According to r2SCAN+rVV10, a slab model of the orthorhombic Pca21 HfO$_{2}$ (011) surface (free-standing, 8 cation layers) (polar axis c, with 1 H2O taken up on each face and 1 × (H⁺ taken off on the positive face and H⁺ added on the negative face) per 37 Å² cell) (remark: not checked against measurements) has a mean bond length in cation plane 7 from the P+ surface of 2.133 Å and a mean bond length in cation plane 8 from the P+ surface of 2.085 Å.

At the r2SCAN+rVV10 level, a slab model of the orthorhombic Pca21 Hf$_{0.5}$Zr$_{0.5}$O$_{2}$ (011) surface (free-standing, 8 cation layers) (polar axis c, Hf and Zr in alternate planes, with 1 × (3 O replaced by 2 N) on each face per 37 Å² cell) (remark: not checked against measurements) shows a mean bond length in cation plane 7 from the P+ surface of 2.154 Å and a mean bond length in cation plane 8 from the P+ surface of 2.061 Å.

According to r2SCAN+rVV10, a free-standing (011) film of 8 cation layers cut from polar orthorhombic (Pca21) ZrO2 (polar axis c, with 1 H2O taken up on each face and 1 × (H⁺ taken off on the positive face and H⁺ added on the negative face) per 38 Å² cell) (remark: not checked against measurements) has a mean bond length in cation plane 7 from the P+ surface of 2.151 Å and a mean bond length in cation plane 8 from the P+ surface of 2.101 Å.